DFT results

Q: What does r2SCAN meta-GGA give for orthorhombic InZn10Ca (Pmmm)?
A: The bulk modulus B_0 is 69 GPa.

Q: What does r2SCAN meta-GGA give for monoclinic GaPd6Ba2Si (C2/m)?
A: The bulk modulus B_0 is 85 GPa.

Q: What does r²SCAN+rVV10 give for tetragonal Bi3Ca4Sr2F2 (I4/mmm)?
A: The bulk modulus B_0 is 42 GPa.

Q: What does r2SCAN meta-GGA give for tetragonal Cu4PdSc5 (P4/mmm)?
A: The bulk modulus B_0 is 101 GPa.

Q: What does r²SCAN+rVV10 give for monoclinic Y6Sb2As3Te (C2/m)?
A: The bulk modulus B_0 is 75 GPa.

Q: What does r²SCAN+rVV10 give for monoclinic SnY6Sb2Te3 (C2/m)?
A: The bulk modulus B_0 is 64 GPa.

Task: estimate the r²SCAN+U result for monoclinic Mn5O8 (C2/m).
Answer: bulk modulus B_0 157 GPa

Q: What does r2SCAN meta-GGA give for triclinic V2Te3 (P-1)?
A: The bulk modulus B_0 is 50 GPa.